First-principles data

formula  case  functional  remark  result
α-quartz SiO2(0001) with 9.7 Q2 silanols (OH groups) per nm²  etch step (*O)2Si(OH)2 + HF(g) + HF(g) → (*O)2SiF(OH) + HF(g) + H2O(g) (HF replacing OH, with a second HF as the proton's relay), 1.44 nm² supercell  ωB97M-V//r2SCAN+rVV10  not checked against measurements  E_coads of both molecules before reaction (negative if bound) -0.93 eV
amorphous Si3N4 with 4.3 NH2 and 4.3 NH per nm²  etch step (*N)3Si(NH2) + HF(g) + HF(g) → (*N)3SiF + HF(g) + NH3(g) (HF replacing NH2, with a second HF as the proton's relay), at the Si that starts bonded to N at 1.72, N at 1.75, N at 1.77 and N at 1.77 Å, whose 1.72 Å bond breaks, 1.16 nm² cell  RPBE//r2SCAN+rVV10  not checked against measurements; a proton is already shared or passed in the adsorbed state; one patch of a glass that a learned potential made; one site of one small amorphous model; the surface is metastable, as it has a lower form  E_coads (both molecules before reaction, negative when bound) -1.16 eV